According to HSE, complex of one oxygen vacancy and 2 hydrogen atoms near the a-HfO2/a-SiO2 interface (2.0 angstroms inside the HfO2 (amorphous) from interface 1) (remark: one site in one model; the defect moves or rebonds away from this site; a lower structure may be missing; the passivant doesn't stay bonded at the defect; an unsure charge correction; not checked against measurements) has a total binding energy with respect to 2 isolated H atoms (positive = stable), Fermi level at the a-HfO2 valence band edge of 9.75 eV.
According to r²SCAN, a single oxygen vacancy with 2 extra H near the amorphous SiO2/amorphous InGaZnO4 heterointerface (model 2) (0.4 angstroms inside the SiO2 (amorphous) from interface 1) (remark: one site in one model; includes a wider rearrangement of the stack; an unsure charge correction; not checked against measurements) has a binding energy of 2 H relative to free atoms (positive = bound), in charge state +2 before and after of 7.17 eV and an Eb relative to 2 free H atoms (positive if bound), EF at midgap of a-InGaZnO4 of 7.17 eV.
At the HSE level, an O vacancy with added 2 H near the interface of amorphous La2O3 on amorphous SiO2 (6.0 Å into the amorphous SiO2 from interface 1) (remark: one site in one model; not checked against measurements) shows a binding energy of 2 H relative to free atoms (positive = bound), in charge state +1 before and after of 4.79 eV, a binding energy of 2 H relative to free atoms (positive = bound), in charge state 0 before and after of 5.66 eV, an Eb relative to 2 free H atoms (positive if bound), EF at midgap of a-La2O3 of 5.66 eV and a binding energy against dissociation into 2 free H atoms (positive = bound), at EF = EC of amorphous La2O3 of 5.66 eV.